Simulation summary

According to hybrid DFT (HSE06), orthorhombic BaPdO$_{2}$ [Pnma, #62] has a calculated E$_{g}$ (direct) of 3.44 eV.